DFT results

r²SCAN+rVV10 run on CsReCl5 (No. 123) finished: volume per atom = 33.1 A^3/atom
r²SCAN run on BaCdV2O6 (Fm-3m) finished: largest site-resolved magnetic moment = 0.83 μB, saturation magnetization = 0.20 T, modulus of the electron spin polarization P(EF) = 94 %, E(lowest non-FM order) − E(FM) = 18 meV per magnetic atom
r²SCAN+U+rVV10 run on YMnO3 (No. 14) finished: magnetic moment = 0.00 Bohr magnetons per atom; vs measured: YMnO3 (hexagonal, P63cm): saturation moment per atom = 0.04 μB (in a saturating field, average per Mn over oxygen-deficient strained film on Al2O3 with coexisting ferromagnetic and antiferromagnetic regions, SQUID magnetometry)
r²SCAN run on VMo2N3 (No. 187) finished: computed band gap = 0.00 eV
r²SCAN+U run on BaCoSiO4 (No. 82) finished: formation enthalpy = -2.67 eV per atom
HSE run on Sr2Mn2OSe2F2 (No. 139) finished: computed smallest direct gap = 3.11 eV
r²SCAN+rVV10 run on Cs2Hg3Se4 (No. 72) finished: elastic shear modulus = 11 GPa, elastic modulus = 29 GPa
r²SCANh run on Lu3AuSiS7 (P63) finished: formation enthalpy = -1.62 eV per atom